DFT results

| crystal | case | theory | remark | result |
|---|---|---|---|---|
| the reaction N2H4* → 2 NH2* on Mo(110) precovered with 2.3 (Cp) per nm² | 1.75 nm² cell | harmonic transition-state theory on rev-vdW-DF2 | this method missed its lab check on clean surfaces' barriers; any barrier to entering the layer is left out | base-10 logarithm of the reaction probability per incident gas molecule at 300 °C, if not blocked by the layer 0.0 |
| the reaction HCl* → Cl* + H* on Rh(111) precovered with 4.0 Cl per nm² | 1.01 nm² cell | harmonic transition-state theory on optB88-vdW//rev-vdW-DF2 | the same calculation in rev-vdW-DF2 missed its lab check on clean surfaces' barriers; any barrier to entering the layer is left out; the saddle is mainly another motion than the bond's breaking | base-10 logarithm of the reaction probability per incident gas molecule at 300 °C, if not blocked by the layer 0.0 |
| reaction Ru(EtCp)(dmpd)* → Ru(EtCp)* + dmpd* on Ru(0001) precovered with 0.6 (EtCp) per nm² | 1.59 nm² cell, dmpd: 2,4-dimethylpentadienyl | harmonic transition-state theory on r2SCAN+rVV10//rev-vdW-DF2 | the same calculation in rev-vdW-DF2 missed its lab check on clean surfaces' barriers; any barrier to entering the layer is left out; only an estimate, as no saddle converged; may be too fast, as any rise to the separated fragments isn't counted | base-10 logarithm of the reaction probability per incident gas molecule at 300 °C, if not blocked by the layer 0.0 |
| *HCHO → *HCO + *H on Ir(111) predosed with fluorine to 13.6 atoms nm⁻² | periodic surface cell of 1.03 square nanometres | harmonic transition-state theory on rev-vdW-DF2 | this method missed its lab check on clean surfaces' barriers; any barrier to entering the layer is left out | base-10 logarithm of the reaction probability per incident gas molecule at 300 °C, if not blocked by the layer 0.0 |
| reaction Cu(dmap)2* → Cu(CH3N(CH3)CH2C(CH3)O)(dmap)* + H* on Al-terminated θ-CuAl2(001) precovered with 15.9 Al per nm² | 1.83 nm² cell, dmap: 1-dimethylamino-2-propoxide | harmonic transition-state theory on rev-vdW-DF2 | this method missed its lab check on clean surfaces' barriers; may be too fast, as any rise to the separated fragments isn't counted | log10 of the fraction of gas-phase collisions with the surface that lead to reaction at 300 °C 0.0 |
| the reaction Si3H8* → SiH3SiH2* + SiH3* on Si-terminated tetragonal MoSi2(112) precovered with 16.9 Si per nm² | 1.24 nm² cell | harmonic transition-state theory on rev-vdW-DF2 | this method missed its lab check on clean surfaces' barriers; the layer has a lower arrangement that the search missed; the surface itself rearranges; counts from the reactant's rearranged layer | log10 of the fraction of gas-phase collisions with the surface that lead to reaction at 300 °C -5.4 |